Calculated properties

[PET-OMAD-S (machine-learned potential)] orthorhombic tantalum molybdenum nitride (TaMoN2) (Imm2, orthorhombic), +1.2% uniaxial strain along [010]: volume = 10.3 Å^3/atom